crystal	space group	theory	remark	result
Cu3Au-type CrPt$_3$	-	r2SCAN meta-GGA	-	permittivity at 633 nm (ε1) -13; permittivity at 633 nm (ε2) 25
rhombohedral Sr$_3$FeRhO$_6$	R$\bar{3}$c	HSE06 hybrid DFT	-	theoretical band gap 2.73 eV
tetragonal TaMo$_3$	P4/nmm	r2SCAN meta-GGA	-	mean Bader charge (Ta) 0.59 e; mean Bader charge (Mo) -0.20 e
monoclinic HfCrZn$_{11}$	C2/m	r2SCAN meta-GGA	-	electrons per atom (filled shells, Hf 5d) 3.8; band centre from the Fermi level (filled shells, Hf 5d) -2.07 eV; electrons per atom (filled shells, Cr 3d) 5.4; band centre from the Fermi level (filled shells, Cr 3d) -2.09 eV; electrons per atom (filled shells, Zn 3d) 10; band centre from the Fermi level (filled shells, Zn 3d) -7.83 eV
tetragonal Cs$_2$PbBr$_2$F$_2$	I4/mmm	r²SCAN+rVV10	-	mean electron mass 0.75 m_e
monoclinic gadolinium oxyhydroxide	P2$_1$/m	r²SCAN shifted to the HSE06 gap	-	refractive index at long wavelengths 1.88; electronic permittivity 3.53; refractive index at 589 nm 1.91; birefringence at long wavelengths 0.050; birefringence at 589 nm 0.053; Abbe number 47
Co8Zn	I4/mmm	r2SCAN meta-GGA	-	nearest neighbours (Co–Co) 2.42 Å; nearest neighbours (Co–Zn) 2.53 Å
monoclinic CaV$_2$TeO$_8$	C2/m	r2SCAN meta-GGA	-	shear modulus 32.1 GPa; Young's modulus 81.7 GPa; Poisson ratio 0.27; density 3.72 g/cm³; hydrostatic bulk modulus 51.7 GPa; universal anisotropy index 1.1
rhombohedral SrCa$_6$O(PO$_4$)$_4$	R$\bar{3}$m	r²SCAN shifted to the HSE06 gap	-	onset of direct absorption at 1 per μm 6.08 eV; theoretical onset above band gap 0.13 eV; onset of direct absorption at 10 per μm 7.54 eV; direct absorption at 589 nm 0.00 per μm; efficiency of an ideal solar cell 0.5 μm thick by direct absorption 0.0 %
ZrAu6Zn	C2/m	r2SCAN meta-GGA	-	field gradient Vzz (Zr) 2.22 ×10²¹ V/m²; field gradient's asymmetry (Zr) 0.89; quadrupole coupling size (Zr) 9.44 MHz; highest NQR line (Zr) 2.54 MHz; field gradient Vzz (Zn) -2.84 ×10²¹ V/m²; field gradient's asymmetry (Zn) 0.35
tetragonal LaAgSn$_2$	P4/nmm	r2SCAN meta-GGA	-	absorption of a small sphere in water (400 to 700 nm) 22 μm²/μm³; absorption of a small sphere in water (700 to 1350 nm) 5.5 μm²/μm³
monoclinic Na$_2$ErBiS$_4$	P2/m	r2SCAN meta-GGA	-	energy of formation -1.51 eV/atom
monoclinic Tl$_3$DyBi$_2$S$_6$	C2/m	r²SCAN+rVV10 shifted to the HSE06 gap	4f levels left out	theoretical onset above band gap 0.63 eV; onset of direct absorption at 10 per μm 2.55 eV; direct absorption at 589 nm 0.54 per μm; efficiency of an ideal solar cell 0.5 μm thick by direct absorption 13.2 %
tetragonal La$_2$Ru$_5$Ga$_9$	I4/mmm	r2SCAN meta-GGA	-	elastic constant (C11) 224 GPa; elastic constant (C12) 108 GPa; elastic constant (C13) 92.3 GPa; elastic constant (C33) 228 GPa; elastic constant (C44) 89.1 GPa; elastic constant (C66) 95.8 GPa
hexagonal YCuSi	P$\bar{6}$m2	r2SCAN meta-GGA	-	shear modulus 58.7 GPa; Young's modulus 148 GPa; Poisson ratio 0.26; density 5.31 g/cm³; hydrostatic bulk modulus 100 GPa; universal anisotropy index 0.14
triclinic C$_7$H$_5$CuN$_5$O$_3$	P$\bar{1}$	r²SCAN+rVV10	-	mean Bader basin volume (Cu) 11.0 Å³; mean Bader basin volume (C) 8.1 Å³; mean Bader basin volume (O) 16.6 Å³; mean Bader basin volume (N) 15.9 Å³; mean Bader basin volume (H) 4.0 Å³
V3Mo3Ge2	R32	r2SCAN meta-GGA	-	mean Bader charge (V) 0.80 e; mean Bader charge (Mo) -0.17 e; mean Bader charge (Ge) -0.94 e
BaCuSn2	Cmcm	r2SCAN meta-GGA	-	states at Fermi level with spin-orbit coupling 0.31 per eV per atom
tetragonal TiNbVZn	P4mm	r2SCAN meta-GGA	-	unscreened plasma energy of free electrons 3.12 eV; least unscreened plasma energy over polarisations 2.70 eV; lowest plasmon 17.59 eV; sunlight absorbed by an opaque piece 41 %; daylight through a 10 nm film 21 %; width of hyperbolic range 0.00 eV
monoclinic Li$_4$ScOsO$_6$	C2	r2SCAN meta-GGA	-	nearest neighbours (Os–O) 1.97 Å; nearest neighbours (Li–O) 2.06 Å; nearest neighbours (Sc–O) 2.09 Å
Ca3AlO	Pm-3m	r2SCAN meta-GGA	-	states at the Fermi level 0.54 per eV per atom
rhombohedral NaTl$_2$InBr$_6$	R$\bar{3}$	r²SCAN+rVV10	-	mean Bader charge (Na) 0.87 e; mean Bader charge (Tl) 0.73 e; mean Bader charge (In) 1.56 e; mean Bader charge (Br) -0.65 e
tetragonal CeCo₄B₄	P4₂/nmc	r2SCAN meta-GGA	-	states at the Fermi level per eV per atom of its element (Ce 5d) 0.17; states at the Fermi level per eV per atom of its element (Ce 4f) 0.42; states at the Fermi level per eV per atom of its element (Co 3d) 0.27; states at the Fermi level per eV per atom of its element (B 2p) 0.13
monoclinic Sr$_6$IrN	C2/m	r²SCAN+rVV10	-	field gradient Vzz (N) 0.20 ×10²¹ V/m²; field gradient's asymmetry (N) 0.74; quadrupole coupling size (N) 0.099 MHz; highest NQR line (N) 0.093 MHz